Computed values

- Si vacancy with added 3 H near the interface of pseudomorphic Si0.75Ge0.25 on Si(001), 3.4 angstroms inside the silicon from interface 1: TASK (remark: one site in one model; the same calculation in HSE06 missed its lab check) 0/-1 CTL relative to the Si0.75Ge0.25 VBM 0.63 eV
- non-crystalline Ga-Zn oxide of metal composition Ga:Zn = 2:1, O atom (bonded to 3 Ga; 2.48 Å from the defect) at an O vacancy (charge 0; the missing O was bonded to 3 Ga; nearest metals Ga at 1.4 Å, Ga at 2.2 Å, Ga at 2.8 Å, Zn at 3.3 Å and Ga at 3.3 Å): HSE06 on r²SCAN geometries (remark: such values missed their lab check; a learned potential made the glass) ¹⁷O NMR quadrupolar coupling parameter C_Q 6.53 MHz
- Zn2SnO4 (P4122) with Ti on 3.12% of the Zn sites (7.7×10²⁰ cm⁻³), periodic array of neutral dopants, site beside 6 O, at the undoped r2SCAN lattice, no spin-orbit coupling: TASK on r²SCAN geometries (remark: not checked against measurements) zone-folding-corrected Fermi velocity ratio v_F(doped)/v_F(undoped band) 0.98, spectral weight of the band crossing E_F after unfolding 98 %, Ti-projected weight of the band at E_F 1.5 %, fraction of the band on the replaced host atom prior to doping, at the Fermi surface 0.5 %
- O3 adsorbate on non-crystalline Ta2O5 with an areal density of 4.7 OH groups per nm², not dissociated, surface concentration 0.79E14 cm-2: RPBE-D3//r²SCAN+rVV10 (remark: not checked against measurements; the gap nearly closes, so it's sensitive to the cell and method; one small patch, and a learned potential made the glass; the surface is metastable, as it has a lower form) adsorption energy (negative if bound) -0.35 eV
- (101) face of alpha-cristobalite SiO2 carrying 4.9 hydroxyls per square nanometre as single silanols, O atom (in C2H6O2Sb; bonded to H and Sb; accepting an H bond from O, donating an H bond to O) of the adsorbed product of the step O-Sb(OEt)2* + H2O → O-Sb(OH)(OEt)* + EtOH (earlier: Sb(OEt)3 binds at O-H and loses OEt as EtOH), coverage 0.61 × 10¹⁴ cm⁻²: PBEsol ΔSCF on r²SCAN+rVV10 geometries (remark: not checked against measurements; the product may have lower forms; less sure, as electrons probably drifted into a level that the hole pulls down) XPS chemical shift of O 1s vs. O bonded to 2 H in H2O(g) -2.06 eV
- initial complex formed between PtCl2(CO)2 and CH3SH in the gas phase before protolytic cleavage to Pt(CH3S)Cl(CO)2 and HCl, multiplicity = 1: ωB97X-D3(BJ) relative entropy at 298 K and 1 bar (vs. separated reactants) -139.9 J/(mol K), Hirshfeld fragment charge (first reactant) -0.02 e
- m-ZrO2, complex formed by a substitutional La impurity at the Zr site and the O vacancy, charge 0, spin 1/2, on the O site with 3 Zr at a mean 2.09 Å, about C1 symmetry, nucleus: Zr with 6 O at 2.07 to 2.17 Å, 3.6 Å from the atom with the most spin: PBEsol on HSE06 geometries (remark: hardly checked against measurements for such a metal; much of the isotropic part may be the PAW potential's error; the isotropic part is numerically unsure by about 3 MHz; the orbital term is left out, and may be large; the isotropic part lacks core polarization) isotropic component of the ⁹¹Zr hyperfine tensor -84.8 MHz
- non-crystalline In–Ga–Zn oxide with [In]:[Ga]:[Zn] = 1:1:4, Zn atom (bonded to 4 O; to 3 O without the defect; 2.59 Å from the defect) at an O vacancy holding two H (charge +2; as one H on metal and a hydroxyl; the missing O was bonded to 1 In, 1 Ga and 2 Zn; nearest metals Ga at 1.9 Å, Zn at 2.0 Å, In at 2.6 Å, Ga at 3.3 Å and Zn at 3.5 Å): HSE06 on r²SCAN geometries (remark: such values missed their lab check; a learned potential made the glass; the structure isn't a minimum in HSE06) ⁶⁷Zn quadrupolar coupling constant C_Q -28.5 MHz
- non-crystalline In-Zn oxide of metal composition In:Zn = 1:3, Zn atom (bonded to 4 O; 3.82 Å from the defect) at interstitial H (charge +1; as a hydroxyl; nearest metals Zn at 2.3 Å, Zn at 2.5 Å, In at 2.6 Å, In at 2.9 Å and Zn at 2.9 Å): r2SCAN meta-GGA (remark: not checked against measurements; a learned potential made the glass; includes a lasting rearrangement of the glass; without the cell's charged background, about 0.2 eV higher per unit of positive charge; with the core hole its sign may differ) initial-state ΔBE(Zn 1s) vs. the Zn mean in the defect-free film -0.06 eV, initial-state contribution to the Zn 1s binding energy shift, referenced to the same atom with no defect present 0.25 eV
- gaseous TaCl4(OEt), name: tetrachloro(ethoxo)tantalum: G0W0@ωB97X-D3(BJ)//ωB97X-D3(BJ) (remark: not checked against measurements) IE of occupied level 7, numbered from the top with degenerate levels merged 12.9 eV, IE of occupied level 8, numbered from the top with degenerate levels merged 13.2 eV, IE of occupied level 9, numbered from the top with degenerate levels merged 13.5 eV, IE of occupied level 10, numbered from the top with degenerate levels merged 13.8 eV, IE of occupied level 11, numbered from the top with degenerate levels merged 14.1 eV, IE of occupied level 12, numbered from the top with degenerate levels merged 14.3 eV
- Mo(110), with half a layer of O in threefold hollows (2×1), Mo atom (bonded to O and 4 Cl, and to O of the surface) of intact adsorbed MoOCl4, coverage 0.89 per nm²: r²SCAN ΔSCF on r²SCAN+rVV10 geometries (remark: its lab check passed, but had no case like this; partly dissociated, with a bond stretched by over 18%; at best metastable, as a reacted form is lower; about the mean of a spin-split line; less sure for a transition metal in a compound) binding energy of the Mo 3d5/2 photoemission line (zero at the Fermi level, calibrated using one measured line) 228.76 eV, Mo 3d5/2 binding energy shift relative to the substrate peak 0.87 eV, Mo 3d5/2 XPS shift due to initial-state effects, measured from the substrate's own peak 1.11 eV, ΔBE_final(Mo 3d5/2) vs. substrate peak -0.24 eV
- bare a-Al2O3, Br atom (bonded to Al of the surface) of reacted HBr (split into Br (on Al) and H (on O)), coverage 0.90 × 10¹⁴ cm⁻²: PBEsol ΔSCF on r²SCAN+rVV10 geometries (remark: not checked against measurements; one small patch, and a learned potential made the glass; other products may be lower) E_B(Br 3d5/2) − E_B(Br 3d5/2, Br bonded to H in HBr gas) -2.73 eV
- Ta2N (space group P-31m), P bound to the N vacancy, the lowest of the inequivalent N sites, P coordinated by 6 Ta, vacancy formation included, P supplied by PH3 releasing H2, removed N to the pure element: r2SCAN meta-GGA (remark: not checked against measurements) solution energy without ZPE correction 3.32 eV, heat of solution with zero-point correction 3.17 eV
- a-SiO2/a-InGaZnO4 stack (model 2), Ga atom (bonded to 3 O at 1.78 to 1.83 Å and 1 Cl at 2.26 Å; bonded to the added Cl; 6.3 Å into the amorphous InGaZnO4 from the interface) at an O vacancy with added Cl (charge +1; 6.4 Å into the amorphous InGaZnO4 from the interface) in a stack: HSE06 hybrid DFT (remark: one small model of the interface; includes a wider rearrangement of the stack) IAO partial charge on Ga in the ground state 0.90 e
- interstitial V in amorphous Ti35Al15N50, largest interstitial voids as initial sites, relaxed, arithmetic mean over sites: r2SCAN meta-GGA (remark: a learned potential made the glass) electrons lost by V at its resting site (Bader analysis) 1.37 e, V Bader volume at the local minimum 10.1 Å³, m_V at the local minimum 1.50 μB, shortest V–X distance (X = any atom), relaxed geometry 2.01 Å
- wurtzite GaN (space group P63mc), interstitial O, charge -2, C3v symmetry, further mode above the host's phonon bands: the 2nd highest of 2, largest on an N with 4 Ga as neighbours: r2SCAN meta-GGA wave number within the harmonic approximation 852 cm^-1
- missing oxygen atom with 2 added fluorine atoms near the GaN(0001)/HfO2 interface, HfO2/GaN interface #1 (Ga-polar, (0001)), 0.8 Å on the amorphous HfO2 side: HISS (remark: one site in one model; shallow levels aren't counted; includes a wider rearrangement of the stack) charge state with the lowest formation energy at every Fermi level in the GaN gap 0.00 e
- Ge(111), with one H on each top Ge atom, reaction Ge-H* + InMe3 → Ge-InMe2* + CH4 (ligand exchange on a hydrogen-ended surface), lateral cell area of 1.25 nm²: r²SCAN+rVV10 (remark: not checked against measurements) pre-reaction adsorption energy, negative when bound -0.43 eV, energy of the separated products relative to the separated reactants -1.44 eV, energy change from separated reactants to products still adsorbed on the surface -1.64 eV, desorption energy of the gaseous product 0.20 eV
- hexagonal La2O3 (space group P-3m1), Hf on La's site next to Y on La's site, charge +1, on the O site with 4 La at 2.37 to 2.45 Å, atom: Y with 7 O at 2.24 to 2.60 Å, part of the defect: r2SCAN meta-GGA net Bader charge on Y in the ground state 2.21 e
- 4H-SiC, complex formed by the C self-interstitial and F at an interstitial site, 4H host, defect charge -3: r2SCAN meta-GGA Bader atomic charge at a single Si site (distance to defect centre: 2.7 Å) 2.77 e, Bader atomic charge at a single Si site (distance to defect centre: 2.8 Å) 2.76 e, Bader atomic charge at a single Si site (distance to defect centre: 2.9 Å) 2.75 e, Bader atomic charge at a single C site (distance to defect centre: 2.9 Å) -2.70 e, C Bader charge averaged over 2 atoms located 3.0 Å from the center of the defect -2.71 e, Bader atomic charge at a single Si site (distance to defect centre: 3.0 Å) 2.70 e
- bixbyite-structure Y2O3(111) fluorinated to 3.1 F per nm², reaction Y* + 3 F* + 3 Ga(NMe2)3(g) → Y vacancy + Y(NMe2)3(g) + 3 GaF(NMe2)2(g) at a top Y atom (originally bonded to 3 O and 3 F), A = 1.94 nm² per surface cell: HSE06-D3(BJ)//r²SCAN+rVV10 (remark: r2SCAN+rVV10 missed its lab check on which materials etch) overall ΔE per removed atom 10.69 eV
- C5H5* → cyclo[CCHCHCHCH]* + H* on Si/Ti-terminated Ti5Si3(0001): harmonic transition-state theory on r²SCAN+rVV10//rev-vdW-DF2 (remark: the same calculation in rev-vdW-DF2 missed its lab check on barriers; run without spin, with rev-vdW-DF2's change with spin added; the program warned about an electronic state) log₁₀ of the forward rate constant k_f (s⁻¹) at 200 °C 5.9, log₁₀ of the forward rate constant k_f (s⁻¹) at 300 °C 7.1, log₁₀ of the forward rate constant k_f (s⁻¹) at 400 °C 8.0, 300 °C reverse rate constant per site at unit coverages, log10(k/s⁻¹) -2.7
- non-crystalline In-Ga oxide of metal composition In:Ga = 1:5, Ga atom (bonded to 4 O at 1.85 to 1.91 Å), non-defective cell, melt-quench realization 8: r²SCAN with semicore states (remark: such values missed their lab check; a learned potential made the glass) C_Q (e²qQ/h) of ⁷¹Ga 22.1 MHz
- Pt(111) (clean surface), ordered monolayer of the carboxylic acid C9H18O2 (R-COOH → RCOO* + ½ H2, R = octyl), Γ = 5 molecules nm⁻², 1/cell: rev-vdW-DF2 (remark: this kind of calculation missed its lab check) monolayer thickness d between the uppermost atoms of the uncoated substrate and of the molecules, neglecting H 11.5 Å
- CdTe, complex formed by a substitutional Cl impurity at the Te site and a substitutional In impurity at the Cd site, charge 0, atom: In with 3 Te at 3.10 Å and 1 Cl at 3.31 Å, part of the defect: r²SCAN ΔSCF (remark: such values missed their lab check, which had only other elements) ΔE_B(In 3d) relative to In_Cd (q = +1) -1.33 eV, initial-state contribution to the In 3d core-level shift relative to substitutional In on the Cd site in charge state +1 -1.62 eV, final-state screening term in ΔE_B(In 3d) relative to In_Cd(q = +1) 0.29 eV
- GaAs, complex formed by antisite As on the Ga sublattice and antisite Ga on the As sublattice, charge -1, spin 1/2, about C3v symmetry, nucleus: Ga with 4 As at 2.45 to 2.46 Å, 6.11 Å from the atom with the most spin, mean of 6 alike: HSE06 hybrid DFT (remark: this charge is never the stable one; the isotropic part lacks core polarization) gallium-69 contact hyperfine constant 66.6 MHz, axial hyperfine coupling constant b of ⁶⁹Ga (with A∥ = a + 2b) 1.65 MHz
- non-crystalline In-Zn oxide of metal composition In:Zn = 1:2, O atom (bonded to 2 In and 2 Zn; 3.92 Å from the defect) at interstitial H (charge +1; as a hydroxyl; nearest metals Zn at 2.2 Å, Zn at 2.5 Å, In at 2.6 Å, In at 2.6 Å and In at 2.8 Å): r2SCAN meta-GGA (remark: not checked against measurements; a learned potential made the glass; without the cell's charged background, about 0.2 eV higher per unit of positive charge; with the core hole its sign may differ) initial-state ΔBE(O 1s) vs. the O mean in the defect-free film -0.04 eV, initial-state contribution to the O 1s binding energy shift, referenced to the same atom with no defect present 0.11 eV
- WC (space group P-6m2), freestanding (0001) thin film (t = 0.71 nm), 5 atomic layers, W-terminated on both sides, ordered F adlayer of 6.8 atoms/nm² on the top surface, T = 300 K, transport along [11-20]: RPBE on rescaled r²SCAN geometries (remark: not checked against measurements) Sharvin conductance per unit width with E_F shifted by -0.2 eV 4.45 G₀/nm, Sharvin conductance per unit width with E_F shifted by -0.1 eV 4.65 G₀/nm, Sharvin conductance per unit width with E_F shifted by +0.1 eV 4.91 G₀/nm, Sharvin conductance per unit width with E_F shifted by +0.2 eV 4.10 G₀/nm
- 4H-SiC(1-100)/SiO2 interface structure, Si atom (bonded to 3 O at 1.63 to 1.64 Å; 1.5 Å from the defect's centre; 4.1 Å into the amorphous SiO2 from the interface) at an O vacancy (charge 0; 4.6 Å into the amorphous SiO2 from the interface) in a stack: PBEsol ΔSCF on HSE06 geometries (remark: atoms' shifts narrowly missed their lab check; one small model of the interface; the frozen core made Si's shifts 12% too large in test molecules) Si 2p core-level shift relative to the same atom in the defect-free structure -0.80 eV, initial-state contribution to the Si 2p core-level shift relative to the same atom without the defect 0.02 eV, core-hole screening contribution to the Si 2p shift with respect to the same atom in the absence of the defect -0.82 eV
- SrTiO3 in the cubic Pm-3m structure with 3.7% of the Sr atoms replaced by Y (6.2×10²⁰ cm⁻³), neutral dopants in a periodic supercell, undoped r2SCAN lattice parameters, without SOC: r2SCAN meta-GGA (remark: the same calculation in HSE06 missed its lab check; forms that distort the whole host were lower) Fermi level position above the VBM 2.453 eV, electron conductivity effective mass 0.727 m_0, unscreened plasma frequency 1.09 eV
- AlN(10-10), with one NH2 on each top Al and one H on each top N, N atom (in C3H10AlN2O; bonded to H, N and Al; accepting an H bond from N) of the adsorbed product of the step N-AlMe(OiPr)* + N2H4 → N-Al(OiPr)(NHNH2)* + CH4 (earlier: AlMe2(OiPr) monomer binds at N-H and loses Me as CH4), coverage 1.08 per nm²: PBEsol ΔSCF on r²SCAN+rVV10 geometries (remark: not checked against measurements; the product may have lower forms) N 1s binding energy shift relative to N bonded to 2 H and N in gas-phase N2H4 -3.18 eV
- ZrSiO4 (space group I4_1/amd), P at an interstitial site: DD-RSH-CAM (remark: a lower state may be missing; a charge may not be stable; the carriers may be the host's own; a further charge may be stable; this method missed its lab check) lower limit of the stable charge states -5 e